Simulation summary

## Ac3VO7 (P63, No. 173)
DFT (r2SCAN) results
average volume per atom: 16.5 Å3/atom

## KLaZn2Sb2O (P4/nmm, No. 129)
r2SCAN+rVV10 results
density: 5.69 g/cm³
E_hull (compound itself excluded from the hull): 42 meV per atom
atomization energy per atom: 3.72 eV per atom
density of states at the Fermi level: 0.05 per eV per atom